{"compound": "GeSi2N4", "space_group": "#11", "system": "(010) facet, 6.0 Å thick", "method": "DFT-PBEsol", "IP [eV]": 6.23}
{"compound": "YSi2TaO8", "space_group": "I-4", "system": "neutral Si vacancy (site 1 of 2), 24-atom cell", "method": "AM05", "total magnetic moment per cell [μB]": 4, "maximum atom-resolved spin moment [μB]": 0.668}
{"compound": "SnSSe", "space_group": "#156", "system": "ultrathin sheet, 2L", "method": "PBE+D3(BJ)", "energy of cleavage [J/m²]": 0.33}
{"compound": "MnP-type WP", "space_group": "#62", "system": "(100) facet, 8.5 Å thick", "method": "DFT (LDA)", "surface energy γ [J/m²]": 2.65}
{"compound": "In4Ga2TeSe5", "space_group": "#8", "system": "ultrathin sheet, 2L", "method": "PET-OMat-S+D3(BJ) (machine-learned potential)", "energy of cleavage [J/m²]": 0.31}
{"compound": "BiSbSeTe2", "space_group": "#160", "system": "ultrathin sheet, layer count 1", "method": "PET-OMat-S+D3(BJ) (machine-learned potential)", "energy of cleavage [J/m²]": 0.39}
{"compound": "CoRu", "space_group": "R-3m", "system": "(11-20) surface, 7.7 Å film", "method": "SevenNet-l3i5 (machine-learned potential)", "surface energy γ [J/m²]": 2.56}
{"compound": "HfSeTe", "space_group": "#187", "system": "Ta at the Hf position (TaHf) (next to 6 Se), 1/8 substitution", "method": "PET-OMAD-S (machine-learned potential)", "remark": "doubtful: it includes the strain energy of another functional's geometry", "ΔE_sub [eV]": 1.58}